Computed values

Calculations on ordered Zr$_{0.5}$Ti$_{0.5}$N (space group R-3m) with r²SCAN+D3(BJ)-ATM yield a density of states within about 0.2 eV of the Fermi energy of 0.389 states/eV per atom, a mean carrier speed at the Fermi energy of 6.797 10⁵ m/s, a Drude ħω_p (rms average over x, y and z) of 7.481 eV, a basal-plane Drude plasma energy ħω_p of 7.364 eV, a Drude plasma frequency for light polarized along c of 7.708 eV and an orientationally averaged ρλ figure of merit of 7.017 10⁻¹⁶ Ω m². With rev-vdW-DF2, we obtain for Y$_{2}$IrSi (space group Amm2) a density of states within about 0.2 eV of the Fermi energy of 0.664 states/eV per atom and a mean carrier speed at the Fermi energy of 3.214 10⁵ m/s. Calculations on LaPdAs (space group P6$_{3}$/mmc) with LDA yield a density of states within about 0.2 eV of the Fermi energy of 0.398 states/eV per atom. With HSE12s, we obtain for Pt2CdB (space group P-3m1) a density of states within about 0.2 eV of the Fermi energy of 0.217 states/eV per atom and a mean carrier speed at the Fermi energy of 7.237 10⁵ m/s.